Computed values

LuTc4Ge2 in Cmmm
functional: r²SCAN
ħω_p (intraband, unscreened): 3.82 eV
lowest of the three principal unscreened plasma energies: 2.22 eV
lowest plasmon energy: 15.38 eV
solar absorptance of an opaque sample: 46 %
daylight transmittance of a 10 nm film: 19 %
bandwidth of hyperbolic dispersion: 0.00 eV

As1 Bi1 O4 in Pmn21, orthorhombic
functional: r²SCAN
As 4p orbital occupancy per atom: 1.2
occupied As 4p band center relative to the valence band maximum: -4.91 eV
O 2p orbital occupancy per atom: 5.0
occupied O 2p band center relative to the valence band maximum: -2.78 eV

Am1 Ba2 O6 Ta1 in R-3, rhombohedral
functional: HSE06
computed smallest valence-to-conduction band separation at the same k-point: 3.25 eV

Ba1 N2 Si1 in Cmce, orthorhombic
functional: r²SCAN
principal EFG component Vzz at the Ba site: 15.6 ×10²¹ V/m²
barium electric field gradient (EFG) asymmetry parameter: 0.65
magnitude of CQ(Ba): 88.9 MHz
highest NQR transition frequency for Ba: 47.5 MHz
principal EFG component Vzz at the Si site: 1.75 ×10²¹ V/m²
silicon electric field gradient (EFG) asymmetry parameter: 0.11

Ba1 Sc1 Sn1 in P4/nmm, tetragonal
functional: r²SCAN
volume per atom: 34.5 Å^3/atom

O8 P2 Pa1 Rb2 in P-3, trigonal
functional: r2SCAN shifted to the HSE06 gap
n(0): 1.57
optical permittivity ε_opt: 2.46
589 nm refractive index: 1.58
Δn (long-wavelength limit): 0.003
birefringence at 589 nm: 0.003
Abbe number Vd: 58

Ca8 Cu1 Sn2 in C2/m, monoclinic
functional: r²SCAN
optical reflectivity R at 450 nm: 47 %
optical reflectivity R at 550 nm: 47 %
optical reflectivity R at 633 nm: 49 %
optical reflectivity R at 650 nm: 49 %

Pd6 V1 Y1 in P4/mmm, tetragonal
functional: r²SCAN
modulus of rigidity: 68.7 GPa
modulus of elasticity: 180 GPa
Poisson's ratio: 0.31
volumetric mass density: 10.2 g cm⁻³
B: 156 GPa
universal anisotropic index: 0.32

Bi1 Sn1 Ti1 in Fddd, orthorhombic
functional: r²SCAN
Fermi-level DOS projected onto Ti 3d orbitals (per eV per Ti atom): 0.87
Fermi-level DOS projected onto Sn 5s orbitals (per eV per Sn atom): 0.023
Fermi-level DOS projected onto Sn 5p orbitals (per eV per Sn atom): 0.36
Fermi-level DOS projected onto Bi 6s orbitals (per eV per Bi atom): 0.019
Fermi-level DOS projected onto Bi 6p orbitals (per eV per Bi atom): 0.31

As1 Pd2 Se3 in C2/m, monoclinic
functional: r²SCAN
ħω_p (intraband, unscreened): 3.34 eV
lowest of the three principal unscreened plasma energies: 2.52 eV
lowest plasmon energy: 19.75 eV
−ε1/ε2 at 633 nm: 0.37
solar absorptance of an opaque sample: 35 %
daylight transmittance of a 10 nm film: 18 %

Ba1 Bi1 Ge1 Pt2 in P21/m, monoclinic
functional: r²SCAN
ε″ (interband, 3 eV): 11
ε″ (interband, 5 eV): 8.1

C18H18Cl2N2 in P21/c, monoclinic
functional: r2SCAN+rVV10
Cl 3p orbital occupancy per atom: 5.1
occupied Cl 3p band center relative to the valence band maximum: -3.41 eV